{"compound": "interstitial Ag near the interface of amorphous HfO2 on amorphous In3GaZn2O8", "system": "0.5 Å into the amorphous In3GaZn2O8 from interface 2, bonded to 4 O at charge +3, bonded to 3 O + 1 Zn at charge +1", "method": "HSE06", "remark": "one site in one model", "total spin moment in charge state +3 [μB]": 0.00, "Ag–O bond length, the shortest bond of the Ag atom, in charge state +3 [Å]": 1.945, "intrinsic atomic orbital charge, Ag atom, q = +3 [e]": 1.30}